rev-vdW-DF2 predicts that a sheet of SnSb2Te4 (two monolayers stacked with a 180° twist, tellurium above antimony) has a calculated bandgap energy of 0.39 eV.